| Compound | Symmetry | Case | Method | Remark | Result | measured |
|---|---|---|---|---|---|---|
| TaLi3S4 | Pmn21, no. 31 | - | r2SCAN+rVV10 | - | density 3.20 g/cm³; energy above competing phases 43 meV/atom; cohesive energy 4.54 eV/atom | - |
| FeTlF4 | P4/mmm, no. 123 | - | r2SCAN+U fit to orders | - | magnon bandwidth by the fit to orders 47 meV; Curie-Weiss temperature by the fit to orders -471 K; magnon speed by the fit to orders 18.9 km/s; mean-field Néel temperature by the fit to orders 449 K | - |
| CrNaCs2P2 | Ibam, no. 72 | - | r2SCAN+rVV10 | the magnetic order is undecided | net magnetic moment 0.50 μB per atom | - |
| ordered W0.5Mo0.5F3 | Fm-3m, no. 225 | - | DFT-r2SCAN | - | formation energy -2.38 eV per atom | - |
| AgAsSe2 | P2/c | - | DFT-r2SCAN | - | formation energy -0.08 eV per atom | AgAsSe2 (phase not stated): formation enthalpy -54.4 kJ/mol (298 K, EMF) |
| Os2Ta2Ti | R-3m, no. 166 | - | DFT-PBE | - | volume 16.0 Å³ per atom | - |
| LuCo5Pt4 | I4/mmm | - | DFT-r2SCAN | - | energy above competing phases 43 meV/atom; states at Fermi level 0.51 per eV per atom | - |
| Cs2AgCdCl6 | I4/mmm | - | DFT-r2SCAN | - | volume 29.1 Å³ per atom | - |
| PbAs2S4 | P1 | - | DFT-PBE | - | density 3.81 g/cm³; energy above competing phases 44 meV/atom; cohesive energy 3.23 eV/atom | PbAs2S4 (sartorite, P21/c): density 5.1 g/cm³ (single crystal) |
| ZnCsSb | P63/mmc, no. 194 | - | HSEsol | - | net magnetic moment 0.00 μB per atom | - |
| LiCaCoO6H6 | R3, no. 146 | - | r2SCAN+rVV10 | - | formation energy -1.56 eV per atom | - |
| ReNbTaB | Amm2, no. 38 | - | DFT-r2SCAN | - | calculated band gap 0.00 eV | - |
| SnMnN2 | Pna21, no. 33 | - | a study of an altermagnet's splitting in HSE06 (with r2SCAN+rVV10's k-mesh correction) | - | mean altermagnetic splitting in HSE06 0.022 eV | - |
| NbTi2Mg2N5 | I41/a, no. 88 | no spin | DFT-r2SCAN | - | shear modulus 180 GPa; Young's modulus 433 GPa | - |
| Ru2SrSi2 | I4/mmm, no. 139 | no spin | DFT-r2SCAN | - | shear modulus 68 GPa; Young's modulus 158 GPa | - |
| Fe4Ba4O9 | Cmm2, no. 35 | - | r2SCAN+U | - | volume 15.5 Å³ per atom | - |
| Si3O6N2 | Fmm2, no. 42 | - | DFT-r2SCAN | - | volume 15.9 Å³ per atom | - |
| SnPbO3 | R-3, no. 148 | - | DFT-r2SCAN | - | strongest Raman line above 50 cm⁻¹ 111 cm⁻¹; scattering efficiency of the strongest Raman line above 50 cm⁻¹ 545.6 10⁻⁹ per cm and steradian; scattering efficiency of all the Raman lines above 50 cm⁻¹, longitudinal ones aside 1061.2 10⁻⁹ per cm and steradian; share of the strongest Raman line in the area of all above 50 cm⁻¹, longitudinal ones aside 51 %; highest vibration at Γ, without the longitudinal shift 641 cm⁻¹ | - |
| IrP2 | P21/c, no. 14 | - | DFT-HSE06 | - | calculated band gap 1.20 eV | optical gap 1.0 eV (arsenopyrite, powder, 295 K, approximate, diffuse reflectance) |
| Ta2CaRb2O7 | I4/mmm, no. 139 | - | r2SCAN+rVV10 | - | shear modulus 54 GPa; Young's modulus 139 GPa | - |
| Mn3FeO4 | I222 | - | r2SCAN+U | the magnetic order is undecided | net magnetic moment 0.00 μB per atom | - |
| VTaC2 | R-3m, no. 166 | - | DFT-r2SCAN | - | net magnetic moment 0.00 μB per atom | - |
| NiV2Te2O10 | P-1 | - | r2SCAN+U | - | density 5.35 g/cm³; energy above competing phases -10 meV/atom | - |
| FeV(BO3)2 | R-3 | start: HSE06 | DFT (HSE06) | - | band gap of the HSE06 run from which G0W0 starts 2.32 eV | - |
| NiFeKAs2 | P4/nmm, no. 129 | - | DFT-r2SCAN | - | largest atomic moment 2.86 μB; magnetisation 0.00 T; size of the spin polarisation at Fermi level 0.0 %; lead of parallel spins over the best other order -298 meV per magnetic atom | - |
| CrSe | P42/mmc | - | DFT-r2SCAN | - | density 4.56 g/cm³; cohesive energy 3.58 eV/atom | CrSe (P63/mmc): density 6.1 g/cm³ |
| Cd5Pt2Gd | Immm, no. 71 | - | DFT-r2SCAN | - | volume 21.4 Å³ per atom | - |
| Ti2CO2 MXene | - | - | r2SCAN+rVV10 | - | density 4.30 g/cm³; energy above competing phases 154 meV/atom; cohesive energy 6.94 eV/atom | - |
| In3Hf4 | P6/mmm, no. 191 | - | DFT-r2SCAN | - | volume 21.5 Å³ per atom | - |
| ReO3 | Fd-3m, no. 227 | - | DFT-PBE | - | net magnetic moment 0.24 μB per atom | - |
| CoAgLiF6 | P42nm, no. 102 | - | DFT-r2SCAN | - | largest atomic moment 3.01 μB; magnetisation 0.00 T; lead of parallel spins over the best other order -29 meV per magnetic atom | - |
| LiMn2N3 | Cmc21 | - | DFT-r2SCAN | - | largest atomic moment 2.55 μB; magnetisation 0.00 T; size of the spin polarisation at Fermi level 0.0 %; lead of parallel spins over the best other order -12 meV per magnetic atom | - |